With r2SCAN meta-GGA, we obtain for Sn2Ta2O9 (P2/m, monoclinic) a cell volume per atom of 13.8 Å3/atom.

With r2SCAN meta-GGA, we obtain for Cu2ZnSiSe2S2 (C2) a cell volume per atom of 19.4 Å3/atom.

With r2SCAN meta-GGA, we obtain for Ag3SO4 (P-3m1, trigonal) a cell volume per atom of 15.1 Å3/atom.

With r2SCAN meta-GGA, we obtain for Ta5B12 (R-3m) a cell volume per atom of 9.4 Å3/atom.

Calculations on Ca2Ti3O8 (C2/m, monoclinic) with r2SCAN meta-GGA yield a cell volume per atom of 12.3 Å3/atom.

With r2SCAN+rVV10, we obtain for HfTi2B6 (C2/m, monoclinic) a cell volume per atom of 9.0 Å3/atom.

Calculations on ScNb5C6 (C2/m, monoclinic) with DFT (PBEsol) yield a cell volume per atom of 11.1 Å3/atom.

Calculations on LiB12 (I-42m, tetragonal) with r2SCAN meta-GGA yield a cell volume per atom of 7.7 Å3/atom.